DFT results

Compound & System & Theory & Remark & Defect level (+1/0) above EV of a-In2O3 [eV] \\
\hline
O vacancy whose neighbors include 2 N in place of 2 O, near the interface of a-HfO2 on a-In2O3 & depth in a-In2O3 = 0.6 Å, relative to interface 1 & HISS & one site in one model; one charge is only metastable; the glass itself may hold the carrier; includes a wider rearrangement of the stack; the same calculation in HSE06 missed its lab check & 3.40 \\